| Compound | Case | Method | Remark | Result |
|---|---|---|---|---|
| glassy Ga2O3 | O atom (bonded to 3 Ga; 3.85 Å from the defect) at interstitial H (charge +1; as a hydroxyl; nearest metals Ga at 2.5 Å, Ga at 2.5 Å, Ga at 2.7 Å, Ga at 2.9 Å and Ga at 3.1 Å) | r²SCAN | such values missed their lab check; a learned potential made the glass | ¹⁷O NMR quadrupolar coupling parameter C_Q 6.42 MHz; electric-field-gradient (EFG) asymmetry η 0.38 |
| amorphous Ga-Zn oxide (Ga:Zn = 5:1) | O atom (bonded to 3 Ga; 2.91 Å from the defect) at an O vacancy holding two H (charge 0; as two H on metals; the missing O was bonded to 3 Ga; nearest metals Ga at 1.8 Å, Ga at 2.1 Å, Ga at 2.2 Å, Ga at 3.1 Å and Zn at 3.4 Å) | HSE06 on r2SCAN geometries | such values missed their lab check; a learned potential made the glass | ¹⁷O NMR quadrupolar coupling parameter C_Q 4.99 MHz |
| non-crystalline Ga-Zn oxide of metal composition Ga:Zn = 1:5 | O atom (bonded to 1 Ga and 2 Zn at 1.82 to 1.96 Å) (the lower in coupling of 2 such), defect-free, quenched sample 7 | HSE06 on r2SCAN geometries | such values missed their lab check; a learned potential made the glass | ¹⁷O NMR quadrupolar coupling parameter C_Q 5.20 MHz |
| non-crystalline In-Zn oxide of metal composition In:Zn = 5:1 | O atom (bonded to 3 In; to 4 In without the defect; 3.72 Å from the defect) at interstitial H (charge -1; as H on metal; nearest metals In at 1.8 Å, In at 2.3 Å, In at 2.4 Å, In at 3.6 Å and In at 3.7 Å) | HSE06 on r2SCAN geometries | such values missed their lab check; a learned potential made the glass; usually not the lowest form at this charge; includes a lasting rearrangement of the glass | ¹⁷O NMR quadrupolar coupling parameter C_Q 3.99 MHz |